r2SCAN meta-GGA run on orthorhombic V₃C₂N (Immm), +0.5% (001) biaxial strain finished: average DOS within approximately ±0.2 eV of the Fermi level = 0.618 states/eV per atom, strain-induced change in total energy = 0.895 meV atom⁻¹, mean in-plane stress (negative in compression) = 3.293 GPa